Simulation summary

[one-shot HSE06 on r2SCAN+rVV10 orbitals and geometries] free-standing (110) slab of polar orthorhombic (Pca21) Hf0.5Zr0.5O2 with 8 cation layers, polarization along the c axis, alternating Hf/Zr layers, coverage of 3 NH3 per 37 Å² on each surface (remark: this method missed its lab check; some molecules are loosely bound and turn easily; sensitive to the arrangement of H; the k-mesh can miss a band edge): ionisation energy from the bulk band edge (mean of both faces) = 6.18 eV